First-principles data

Task: estimate the HSE06 result for Rb3NaPbO4 (space group P21/c).
Answer: calculated minimum direct energy gap 3.15 eV, calculated band-gap energy (incl. SOC) 3.15 eV and calculated lowest direct bandgap including spin-orbit interaction 3.15 eV

Task: estimate the HSE06 result for CsK2I3 (space group Immm).
Answer: calculated minimum direct energy gap 4.90 eV, calculated band-gap energy (incl. SOC) 4.57 eV and calculated lowest direct bandgap including spin-orbit interaction 4.57 eV

Q: What does HSE06 give for SiH2Cl6 (space group C2/c)?
A: The calculated minimum direct energy gap is 7.06 eV and the calculated band-gap energy (incl. SOC) is 7.01 eV.

When Cs2Cd3Te4 (Ibam) is measured, the band gap is 2.45 eV (single crystal, direct, undoped) and the band gap is 2.45 eV (direct).
Q: What does HSE06 give for Cs2Cd3Te4 (space group Ibam)?
A: The calculated minimum direct energy gap is 2.49 eV, the calculated band-gap energy (incl. SOC) is 2.24 eV and the calculated lowest direct bandgap including spin-orbit interaction is 2.24 eV.

Task: estimate the HSE06 result for Li3Y3ZrO8 (space group C222).
Answer: calculated minimum direct energy gap 5.91 eV and calculated band-gap energy (incl. SOC) 5.91 eV

Q: What does HSE06 give for Rb2NiCrS4 (space group Fddd)?
A: The calculated minimum direct energy gap is 1.21 eV.

Q: What does HSE06 give for Na2Y3(TeO3)4Cl3 (space group C2/c)?
A: The calculated minimum direct energy gap is 4.69 eV, the calculated band-gap energy (incl. SOC) is 4.65 eV and the calculated lowest direct bandgap including spin-orbit interaction is 4.65 eV.

Q: What does HSE06 give for CoMnBr4 (space group C2/m)?
A: The calculated minimum direct energy gap is 3.25 eV.

Q: What does r²SCAN+U give for Tl2NiVF6 (space group Fm-3m)?
A: The calculated minimum direct energy gap is 1.81 eV and the calculated band-gap energy (incl. SOC) is 1.48 eV.

Q: What does r²SCAN+rVV10 give for RbPbBr2Cl (space group I4/mcm)?
A: The calculated minimum direct energy gap is 2.51 eV and the calculated band-gap energy (incl. SOC) is 1.38 eV.

Task: estimate the HSE06 result for Sc2Br3 (space group C2/m).
Answer: calculated minimum direct energy gap 1.26 eV and calculated band-gap energy (incl. SOC) 1.09 eV

Task: estimate the r²SCAN+rVV10 result for NaPb2BiBr8 (space group P2/m).
Answer: calculated minimum direct energy gap 2.96 eV and calculated band-gap energy (incl. SOC) 1.87 eV

Task: estimate the HSE06 result for Cs2Zn5(HPO4)6·4H2O (space group P-1).
Answer: calculated minimum direct energy gap 6.47 eV and calculated band-gap energy (incl. SOC) 6.40 eV

Q: What does r²SCAN+U give for Cs2KUF8 (space group I-4m2)?
A: The calculated minimum direct energy gap is 1.69 eV and the calculated band-gap energy (incl. SOC) is 1.48 eV.

Q: What does HSE06 give for Tb(SeO3)F (space group P21/m) (remark: 4f levels left out)?
A: The calculated minimum direct energy gap is 5.60 eV.

Q: What does HSE06 give for RaAlSi5O2N7 (space group P1)?
A: The calculated minimum direct energy gap is 5.79 eV, the calculated band-gap energy (incl. SOC) is 5.13 eV and the calculated lowest direct bandgap including spin-orbit interaction is 5.79 eV.